First-principles data

12R-lead(II) iodide in R-3m, no. 166
functional: r²SCAN+rVV10
modulus of rigidity (G): 6.8 GPa
Young's modulus: 17.6 GPa
transverse contraction ratio: 0.29
crystal density: 6.01 g/cc
bulk modulus (K): 14.1 GPa
A$_U$: 0.40
experiment: PbI2 (CdI2 type, P-3m1): shear modulus 6.59 GPa (298 K, Hill average of single-crystal elastic constants, Brillouin scattering), Poisson's ratio 0.313 (298 K, Hill average from single-crystal constants, Brillouin scattering); PbI2 (P-3m1): bulk modulus 15.3 GPa; PbI2 (hexagonal, P-3m1): density 6.097 g/cm³ (powder, 298 K, X-ray diffraction)

Mg$_6$ZnMnO$_8$ in P4/mmm, no. 123
functional: r²SCAN+U
modulus of rigidity (G): 114 GPa
Young's modulus: 278 GPa
transverse contraction ratio: 0.22
crystal density: 4.25 g/cc
bulk modulus (K): 167 GPa
A$_U$: 0.19